With r2SCAN+rVV10, we obtain for the band of the O-H stretch of weakly hydrogen-bonded OH bonded to Si (the higher in wavenumber of 2 such; 2 modes per cell) at the reacting site after the step O-Ru(C5H5)* + HCOOH → O-Ru(O2CH)* + CpH (earlier: RuCp2 binds at O-H and loses Cp as CpH) on α-cristobalite SiO2(101) with 4.9 single silanols per nm² (1.6 nm² cell) (remark: such values missed their lab check in r2SCAN+rVV10; the product may have lower forms; rough for a hydrogen-bonded group) a band position with Morse anharmonic correction of 3559 1/cm.
Calculations on the band of the O-H stretch of hydrogen-bonded OH bonded to two Zn (one mode per cell) at the reacting site after the step O-H* + WF6 → O-WF5* + HF on amorphous InGaZnO4 with 6.9 OH per nm² (1.2 nm² cell) with r2SCAN+rVV10 (remark: such values missed their lab check in r2SCAN+rVV10; one small patch, and a learned potential made the glass; the product may have lower forms; rough for a hydrogen-bonded group) yield a band position with Morse anharmonic correction of 3499 1/cm.